Calculated properties

1. gaseous Cu(OH)(iPr-amd), name: (N,N'-diisopropylacetamidinato)(hydroxo)copper: r2SCAN-D4//ωB97X-D3(BJ) (remark: not checked against measurements; the double hybrid and the other functionals disagree) vertical first electron affinity 0.88 eV, adiabatic electron affinity including structural rearrangement of the anion 2.08 eV
2. reaction IrCl3* → IrCl2* + Cl* on Si-terminated IrSi(011) (axes b < a < c) precovered with 3.8 N(CH3)2 per nm², 1.57 nm² cell: optB88-vdW//rev-vdW-DF2 (remark: the same calculation in rev-vdW-DF2 missed its lab check on clean surfaces' barriers; the saddle has no imaginary mode on a rigid slab; the layer rearranges into a higher form than its reference, and a lower one may exist; an earlier saddle may be higher) E_TS − E(gas-phase reactant) -4.09 eV
3. Si vacancy defect near the (111) Si/SiO2 interface, 1.9 Å into the Si from interface 1, at a site bonded to 4 Si, Fermi level at the VBM of Si, against Si: HSE (remark: one site in one model; a nearby site is lower; a lower state of another sort isn't counted; not checked against measurements) ΔH_f (q = 0) 3.32 eV, ΔH_f (q = -1) 4.38 eV
4. clean AlAs(001)-c(4×4)β surface, reaction As2(g) → As2* (adsorption of a growth species), 1.28 nm² cell: rev-vdW-DF2//r2SCAN+rVV10 (remark: not checked against measurements; a bond of the slab itself opens; includes a rearrangement of the surface) E_ad (< 0 for a bound adsorbate) -1.00 eV
5. amorphous In-Ga-Zn-O (In:Ga:Zn = 3:1:1), In atom (with a share of the trapped electrons; neighbours O at 2.09, 2.10 and 2.11 Å; nearest metal In at 2.74 Å; 1.82 Å from the defect) at an O vacancy (charge 0; the missing O was bonded to 3 In and 1 Zn; nearest metals In at 1.8 Å, In at 2.1 Å, Zn at 2.4 Å, In at 2.4 Å and Ga at 2.9 Å): LAK on r2SCAN geometries (remark: such values missed their lab check, which had only other elements; a learned potential made the glass) ¹¹⁵In nuclear quadrupole coupling constant (C_Q) -216 MHz, asymmetry η_Q of the quadrupole coupling tensor 0.54
6. bilayer MoSSe along the AbA BcB → AbA CaC sliding path (bottom layer S-Mo-Se, top layer Se-Mo-S, read upward), under a vertical pressure of 2 GPa, sites lettered from the bottom, anions in capitals: r2SCAN+rVV10 (remark: this method missed its lab check) shear domain wall thickness in the FK model 3.20 nm
7. a shorted capacitor of polar (Pca21) HfO2 (001) between W(110) electrodes, 8 cation planes thick, bcc W strained to fit the film, abrupt single-domain model, polarization counted from cubic fluorite, with 1/2 O added for each outermost cation at its top interface, polarized toward the top interface: RPBE on r2SCAN+rVV10 geometries (remark: not checked against measurements; includes any change in the interface's reconstruction) O insertion energy at the stoichiometric interface (μ_O from O2 at 0 K, no correction applied) -3.40 eV per O added
8. wurtzite AlN with Mg and Zr substituting for 25% and 25% of all cations, respectively, and confined to every second (0001) plane, stress-free, Al24Mg12Zr12N48 cell, uniform polarization reversal through the layered hexagonal structure: HSE06 on r2SCAN+rVV10 geometries (remark: not checked against measurements) barrier height for polarization switching 57.3 meV per formula unit
9. O vacancy in the interfacial region of orthorhombic Hf0.5Zr0.5O2(100) on amorphous Al2O3, 2.1 Å into the orthorhombic Hf0.5Zr0.5O2 from interface 1, total charge 0, reaction: among the atoms of the O vacancy + H2, a step that breaks Zr-H, Hf-H and Al-O and forms Zr-H, Hf-O and O-H: HSE (remark: one path at one site in one model; not checked against measurements) initial-state energy relative to the isolated neutral site and gas-phase H2 -0.81 eV
10. clean α-Al2O3(0001) slab, surface O atom (bonded to 3 Al, and to B of the adsorbate; 0.1 Å above the adsorbate-free surface's top heavy atom) beside intact adsorbed BMe3, coverage 0.73 per nm²: r2SCAN ΔSCF on r2SCAN+rVV10 geometries (remark: its lab check passed, but had no case like this) O 1s BE (vs. E_vac of the adsorbate-free surface, one-point calibration to experiment) 536.43 eV, binding energy offset of the oxygen 1s photoemission peak from the substrate's own peak 1.09 eV, O 1s initial-state shift vs. the substrate line 1.02 eV, final-state term of ΔE_B(O 1s) relative to the substrate peak 0.07 eV
11. clean Mo(110) surface, band of the symmetric C-H stretch of CH3 bonded to C (one mode per cell) at the reacting site after the step ZnEt2 → ZnEt* + Et*, 1.1 nm² cell: GGA-PBEsol (remark: the product may have lower forms) d_avg of the bonds involved in the stretching mode 1.106 Å
12. pre-reaction complex of the gas-phase protonolysis MoO2F2 + (CH3)3CNH2 → MoO2((CH3)3CNH)F + HF, singlet: PW6B95-D3(BJ)//ωB97X-D3(BJ) (remark: not checked against measurements) enthalpy at 298 K with respect to the infinitely separated reactants -99.8 kJ mol⁻¹
13. beta-Ga2O3, complex formed by a Li substitutional on Ga and a Si substitutional on Ga, charge +1, at a 4-fold site of Ga, C1 symmetry, local vibrational mode: the highest of 3, mainly a stretch of O-Si: r²SCAN modal KE fraction (O neighbour, 1.60 Å from defect Si) 0.60, fraction of the mode's kinetic energy localized on the defect's Si atom 0.37
14. monoclinic HfO2, complex formed by a Sn substitutional on Hf and interstitial O, charge -1, spin 1/2, about C1 symmetry, nucleus: Hf with 8 O at 2.05 to 2.33 Å, 2.18 Å from the atom with the most spin: HSE (remark: this charge is never the stable one; the isotropic part lacks core polarization) ¹⁷⁷Hf isotropic hyperfine parameter a_iso -21.2 MHz, ¹⁷⁷Hf dipolar HFC A_dip (A∥ = A_iso + 2A_dip) -0.67 MHz
15. ZrHfO4 [Pc], complex formed by a W substitutional on Hf and a vacant Hf site, polar orthorhombic phase, Hf and Zr in alternate (001) planes, charge -1, spin 1/2, about C1 symmetry, nucleus: Zr with 7 O at 2.01 to 2.28 Å, 2.15 Å from the atom with the most spin: HSE (remark: this charge is never the stable one; the isotropic part is numerically unsure by about 3 MHz; the isotropic part lacks core polarization) isotropic ⁹¹Zr HFCC 11.5 MHz
16. α-cristobalite SiO2(101) with 4.9 single silanols per nm², surface O atom (bonded to Si, and to Sb of the adsorbate; 0.3 Å below the adsorbate-free surface's top heavy atom) beside the adsorbed product of the step O-Sb(OEt)2* + H2O → O-Sb(OH)(OEt)* + EtOH (earlier: Sb(OEt)3 binds at O-H and loses OEt as EtOH), coverage 0.61 per nm²: r2SCAN on r2SCAN+rVV10 geometries (remark: the product may have lower forms; less sure, as electrons probably drifted into a level that the hole pulls down) Bader charge on core-ionised O, counting the hole's positive charge -0.85 e
17. amorphous indium gallium zinc oxide (In:Ga:Zn = 3:1:2 in atomic ratio) with interstitial oxygen, at a site where it rests at charge 0 as a peroxide ion, with O bonded to Zn at 1.99 Å, In at 2.29 Å, In at 2.36 Å, and O bonded to In at 2.15 Å, In at 2.48 Å, Fermi level at the conduction band minimum, against ½O2: HISS (remark: a learned potential made the glass; not checked against measurements, and a related check on crystals missed; one site in one model) charged-state formation energy (q = 0) 1.19 eV, charged-state formation energy (q = -2) -1.59 eV
18. reaction Ir(CH2CHCHCH2)(Cp)* + O* → Ir(cyclo[CCHCHCHCH])(CH2CHCHCH2)* + OH* on Ir(211): harmonic transition-state theory on optB88-vdW//rev-vdW-DF2 (remark: the same calculation in rev-vdW-DF2 missed its lab check on barriers; an adsorbate's ring lies on the surface, and has nearly left its metal; the barrier may be far too high, as the path may not begin at the reactant's lowest pose) log10(k_rev/s⁻¹) at 300 °C, per site at unit coverages -11.2
19. gaseous S(OMe)2, name: dimethoxosulfur: binary-encounter-Bethe (BEB) theory on Hartree-Fock orbitals with an ωB97M-V threshold (remark: this method missed its lab check) peak total electron-impact ionisation cross-section 11.6 Å²
20. (10-14) surface of MgCl2, reaction Mg* + CNCH3(g) → Mg(CNCH3)* at a top Mg atom (originally bonded to 5 Cl), 1.56 nm² cell: rev-vdW-DF2//r2SCAN+rVV10 (remark: not checked against measurements) ΔE of ligand uptake -0.84 eV
21. CF2 adsorbed on fluorinated wurtzite ZnO(0001), with 5.6 bridging F per nm², coverage 0.92 per nm², intact: RPBE-D3//r2SCAN+rVV10 (remark: not checked against measurements; the slab has an unscreened polarization field; a bond of the surface opens) adsorption energy (negative if bound) -1.25 eV
22. the reaction ZrCpCl3* → Zr(cyclo[CCHCHCHCH])Cl3* + H* on Al-terminated D023-ZrAl3(110): harmonic transition-state theory on RPBE//rev-vdW-DF2 (remark: further bonds break past the saddle) lg(k_fwd/s⁻¹) at 200 °C 3.0, lg(k_fwd/s⁻¹) at 300 °C 4.6, lg(k_fwd/s⁻¹) at 400 °C 5.8, log10(k_rev/s⁻¹) at 300 °C, per site at unit coverages 3.6, base-10 logarithm of the reactive sticking coefficient at 300 °C -13.1
23. cubic ZnS [F-43m], in tension along [100], other stresses relaxed: r²SCAN (remark: past the first instability in r2SCAN) Zn-S bond length (most elongated bond of this type) under a tensile strain of 32.5% 2.511 Å, Zn-S bond length (most elongated bond of this type) under a tensile strain of 35% 2.533 Å, Zn-S bond length (most elongated bond of this type) under a tensile strain of 37.5% 2.555 Å, Zn-S bond length (most elongated bond of this type) under a tensile strain of 40% 2.578 Å, Zn-S bond length (most elongated bond of this type) under a tensile strain of 42.5% 2.601 Å, Zn-S bond length (most elongated bond of this type) under a tensile strain of 45% 2.625 Å
24. 3C-SiC (space group F-43m) doped with 1.5×10²¹ cm⁻³ O occupying 3.12% of the C sites, periodic array of neutral dopants, at the undoped r2SCAN lattice, lowest competing form, site symmetry -43m: r²SCAN (remark: not checked against measurements) energy with respect to the energetically favoured geometry of site symmetry 3m 0.04 eV, average O nearest-neighbor distance 2.015 Å, O offset from the regular lattice position 0.00 Å
25. surface decomposition of AlF3* to AlF2* + F* on the Al termination of NiAl(100): rev-vdW-DF2 (remark: this method missed its lab check) activation energy (E_a) relative to the adsorbed reactant state 0.46 eV, E_TS − E(gas-phase reactant) -2.26 eV
26. bixbyite In2O3, Pt substitutional on In, S6-symmetric In site, charge +2, 1 unpaired electron, no free-carrier scattering, 1e20 defects/cm³: HSE06 (partly with r2SCAN force constants) + T-matrix and Boltzmann transport (remark: the same calculation in r2SCAN missed its lab check on dopants that give free carriers; leaves out scattering by the defect's spin or reorientation) average defect scattering rate of 0.5 THz phonons from mass contrast alone 0.0074 ns⁻¹, average defect scattering rate of 1 THz phonons from mass contrast alone 0.13 ns⁻¹, average defect scattering rate of 1.5 THz phonons from mass contrast alone 0.87 ns⁻¹, average defect scattering rate of 2 THz phonons from mass contrast alone 4.8 ns⁻¹, average defect scattering rate of 3 THz phonons from mass contrast alone 36 ns⁻¹, average defect scattering rate of 4 THz phonons from mass contrast alone 26 ns⁻¹
27. reaction SiH3CH3* → CH3* + SiH3* on Si-terminated tetragonal MoSi2(112) precovered with 3.6 (Cp) per nm², 1.65 nm² cell: harmonic transition-state theory on RPBE//rev-vdW-DF2 (remark: the barrier may be too high, as the path starts above the reactants' lowest state; the layer rearranges into a higher form than its reference, and a lower one may exist; the search may have missed a lower arrangement of the layer) log10 of the reactive uptake coefficient at 300 °C, excluding site blocking by the layer -33.2
28. amorphous In-Ga-Zn-O (In:Ga:Zn = 1:2:1), Ga atom (bonded to 5 O at 1.85 to 2.05 Å), defect-free, quenched sample 5: r2SCAN with semicore states (remark: such values missed their lab check; a learned potential made the glass) ⁷¹Ga C_Q -23.3 MHz
29. hydroxylated monoclinic ZrO2(-111) surface (4.5 bridging OH/nm²), C atom (bonded to 2 O and C) of intact adsorbed tBuCOOH, coverage 0.75 per nm²: r2SCAN ΔSCF on r2SCAN+rVV10 geometries (remark: not checked against measurements; at best metastable, as a reacted form is lower; less sure, as electrons probably drifted into a level that the hole pulls down) core-level C 1s binding-energy shift (relative to C bonded to 2 O and C in gaseous tBuCOOH) -0.83 eV, final-state (screening) part of the C 1s shift (relative to C bonded to 2 O and C in gaseous tBuCOOH) -1.58 eV
30. an O vacancy near the interface of Al2O3 on cation-terminated In0.5Ga0.5As(001), 2.0 Å into the amorphous Al2O3 from interface 1, the upper cation-terminated (001) face of In0.5Ga0.5As against Al2O3, total charge 0, reaction: the O vacancy + H2 → 2 H on its cations: r2SCAN + harmonic transition-state theory (remark: one path at one site in one model; only H's modes are counted; no tunnelling; not checked against measurements) factor by which the forward reaction is faster with hydrogen than with deuterium at 125 °C 1.9, factor by which the forward reaction is faster with hydrogen than with deuterium at 400 °C 1.9, reverse H/D kinetic isotope effect at 125 °C 1.6, reverse H/D kinetic isotope effect at 400 °C 1.5
31. SiH2I on the Si-terminated tetragonal WSi2(112) surface at an initial F coverage of 14.5 atoms/nm², 1.24 nm² cell: rev-vdW-DF2 (remark: the surface itself rearranges; the layer rearranges into a lower form than its reference; the layer has a lower arrangement that the search missed; may include a further rebuilding of the surface) adsorbate net charge from Bader charge analysis 0.24 e, work function change upon adsorption, ΔΦ -0.41 eV, harmonic ν_max of the adsorbate 2204 cm^-1
32. Sb-for-Ti substitution in amorphous TiB2, mean over sites: PBEsol on r2SCAN geometries (remark: not checked against measurements; a learned potential made the glass) E_sub with μ_Sb and μ_Ti set to the bulk elements 4.75 eV